Task: estimate the GW (G0W0 from r2SCAN) result for TiFeCoAl [F-43m].
Answer: theoretical band gap 0.40 eV